First-principles data

AlYN₂ (010) (space group No. 33), thickness t = 7.0 Å; hybrid DFT (HSE06); CBM depth below vacuum: 1.58 eV
magnesium germanium nitride (110) (space group No. 122), thickness t = 10.0 Å; DFT (r2SCAN); CBM depth below vacuum: 3.23 eV
CaFAt (space group No. 129), nanosheet, 3L; rVV10; CBM depth below vacuum: 2.98 eV
Li2TiN2 (space group P-3m1), (11-20) surface, 9.1 Å film; rev-vdW-DF2; CBM depth below vacuum: 2.52 eV
vanadium(V) oxyfluoride, neutral oxygen vacancy in a sheet, 40-site supercell; DFT (r2SCAN) (remark: doubtful); CBM depth below vacuum: 6.69 eV
SnInScF₆ (space group No. 143), nanosheet, 2L; vdW-DF-C09 (remark: doubtful); CBM depth below vacuum: 5.52 eV
ThCaBr₆ (space group No. 51), nanosheet, 2L; rVV10 (remark: doubtful: the cell may not be fully relaxed); CBM depth below vacuum: 4.44 eV
Ga4SeS3 (space group C2/m), sheet, 1 layer; PBEsol+D3(BJ); CBM depth below vacuum: 3.84 eV
BaSnO3 (space group R-3), (11-20) surface, 5.7 Å film; r2SCAN+D3(BJ); CBM depth below vacuum: 2.61 eV; vs measured: BaSnO3 (Pm-3m): electron affinity 3.91 eV
B₅SbAs₄ (112̄0) (space group No. 160), thickness t = 3.4 Å; DFT-PBEsol; CBM depth below vacuum: 4.23 eV
Al₂ScYN₄ (112̄0) (space group No. 160), thickness t = 4.7 Å; DFT (r2SCAN); CBM depth below vacuum: 2.31 eV
PdSnSe4 (space group P2/m), sheet, 2 layers; rVV10; CBM depth below vacuum: 5.27 eV